amorphous LaAlO3, reaction Al-O + HF → Al-F + H-O of one molecule with one Al-O bond, at one 1.77 Å bond picked as typical, with the attacked Al bonded to 4 O, and the leaving O to 1 Al and 3 La at angles of 98°, 101° and 139° to the bond, before the molecule comes
functional: r2SCAN+rVV10
remark: a learned potential made the glass
net atomic charge on the attacked Al (Bader): 2.45 e
AIM charge on the departing oxygen atom: -1.51 e

amorphous-phase AlN, reaction Al-N + CH3OH → Al-OCH3 + H-N of one molecule with one Al-N bond, representative Al–N bond of 1.89 Å, attacked Al 4-coordinated by N, leaving N bonded to 4 Al at 100°, 121° and 122° to the bond, product state
functional: r2SCAN+rVV10
remark: a learned potential made the glass; other bonds change too; the molecule falls apart with no barrier; the attacked bond doesn't fully break
net atomic charge on the attacked Al (Bader): 2.44 e
AIM charge on the departing nitrogen atom: -2.03 e
AIM charge on the oxygen atom from the reactant molecule: -1.45 e
net Bader charge on the transferring H: 0.39 e

amorphous Al3O3N, reaction Al-N + H2 → Al-H + H-N of one molecule with one Al-N bond, at one 1.85 Å bond picked as typical, with the attacked Al bonded to 2 O and 2 N, and the leaving N to 4 Al at angles of 85°, 107° and 125° to the bond, at the transition state
functional: r2SCAN+rVV10
remark: a learned potential made the glass; other bonds change too; the attacked bond doesn't fully break
net atomic charge on the attacked Al (Bader): 2.44 e
AIM charge on the departing nitrogen atom: -2.13 e
net atomic charge of the molecule's attacking H from Bader analysis: -0.61 e
net Bader charge on the transferring H: 0.30 e

amorphous Al2SiO5, reaction Al-O + H2 → Al-H + H-O of one molecule with one Al-O bond, at one 1.74 Å bond picked as typical, with the attacked Al bonded to 4 O, and the leaving O to 3 Al at angles of 100° and 129° to the bond, in the product
functional: r2SCAN+rVV10
remark: a learned potential made the glass; other bonds change too; the attacked bond doesn't fully break
net atomic charge on the attacked Al (Bader): 2.46 e
AIM charge on the departing oxygen atom: -1.53 e
net atomic charge of the molecule's attacking H from Bader analysis: -0.74 e
net Bader charge on the transferring H: 0.64 e